Calculated properties

Ru3Sc3Ge2Si(10-10) surface (space group P-62m), 6.0 Å film by r2SCAN -> calculated VBM–CBM gap 0.00 eV
NbTi4Hf2N7 (space group I4mm) by r2SCAN -> electronic DOS in a window of about ±0.4 eV centered on the Fermi energy 0.401 states/eV per atom
Ni2MoGe3 (space group Pmc21), (110) surface, 9.8 Å film by BEEF-vdW -> electronic DOS in a window of about ±0.2 eV centered on the Fermi energy 0.492 states/eV per atom
Zn3Cu2Sc2(100) surface (space group C2/m), 4.2 Å film by HSE12s (remark: doubtful: it includes the strain energy of another functional's geometry) -> γ_surf 1.30 J/m²
CoMg2Br6 (space group P-31m), atomically thin sheet, 1 layer by HSE06 -> E_vac − E_VBM 7.90 eV
Ni2PtCoSi5(11-20) surface (space group P3m1), 5.6 Å film by r2SCAN -> electronic DOS in a window of about ±0.2 eV centered on the Fermi energy 0.385 states/eV per atom
Cu2ZnSiSTe3 (space group Cm), Cd substituting for Zn, 1 in 4 by r2SCAN -> substitutional energy 0.07 eV
Rb2PBr5(100) surface (space group I4mm), 19.3 Å film by WC -> electron affinity (EA) 3.34 eV
Pt8TeSe7 (space group R3m) by r2SCAN+D3(BJ) -> ρ 11.64 g/cm³, average distance from each atom to its closest neighbor 2.448 Å, lattice parameter a 7.535 Å, c-axis lattice parameter 19.50 Å, mean interatomic distance between tellurium and its 3 nearest neighbouring atoms 2.570 Å, mean interatomic distance between selenium and its 3 nearest neighbouring atoms 2.442 Å
PdZrGe(010) surface (space group P2_1/m), 5.9 Å film by r2SCAN -> electronic DOS in a window of about ±0.2 eV centered on the Fermi energy 0.575 states/eV per atom
AlGa2AsSe3 (space group Cm) by PBEsol -> hole effective mass (harmonic mean over directions) 0.677 m_0, G_H 25.24 GPa, Hill-averaged Young's modulus 62.77 GPa, Poisson's ratio (Hill) 0.243, longitudinal sound speed in the polycrystalline material 3.970 km/s
MnBaPF (space group P4/nmm) by PBEsol+DMFT -> long-time d-shell moment in the paramagnet (maximum over sites) 2.156 Bohr magnetons, largest equal-time local magnetic moment of any d shell 2.761 Bohr magnetons
Cd2TlRbK2Si2S8 (space group P222) by PBEsol -> ΔE_f -0.88 eV per atom
ZnAgPS4(100) surface (space group I-4), 8.5 Å film by PBEsol -> γ_surf 0.29 J/m²
Mg6SrGe2 (space group P4/mmm), Si substituting for Ge, 1 in 8 by r2SCAN -> lattice parameter a 4.474 Å, c-axis lattice parameter 10.34 Å, average of the 5 shortest interatomic distances from the doping site 2.700 Å, change in cell volume per atom -0.301 %
NbCa2N3 (space group C2/c) by vdW-DF3-opt2 -> calculated VBM–CBM gap 1.10 eV
GaIn2As3 (space group R3), Fe substituting for Ga (site 1 of 2), 1 in 4 by PBEsol (remark: doubtful: the moment doesn't fit the electron count, so bands are partly filled on this k-mesh) -> net magnetic moment of the simulation cell (spin only) 4.481 Bohr magnetons, max. atomic spin moment m_s 3.166 Bohr magnetons
Ta3Nb3AsP5 (space group P1), neutral Nb-on-P antisite (site 2 of 5), 48-atom cell, from the pure elements by HSE06 (remark: doubtful: it includes the strain energy of another functional's geometry) -> formation enthalpy 4.95 eV
GaIn7P4As4 (space group Pmm2), Se substituting for As (next to 4 In), 1 in 8 by AM05 -> calculated HOMO-LUMO gap 0.000 eV
Co4GaSe8 (space group F-43m) by vdW-DF3-opt1 -> electronic DOS in a window of about ±0.4 eV centered on the Fermi energy 0.619 states/eV per atom
ZrNbN2 (space group P63mc) by HSE06 -> bulk modulus B_0 295 GPa
PdCoSb2 (space group P-3m1) by PBEsol -> electronic DOS in a window of about ±0.4 eV centered on the Fermi energy 0.609 states/eV per atom
Cu4PdY5 (space group P4/mmm) by HSE06 -> electronic DOS in a window of about ±0.4 eV centered on the Fermi energy 0.538 states/eV per atom
Ba5TaN4F2 (space group Cm), P substituting for N (4-fold site), 1 in 12 by BEEF-vdW (remark: doubtful: it includes the strain energy of another functional's geometry) -> substitutional energy 0.08 eV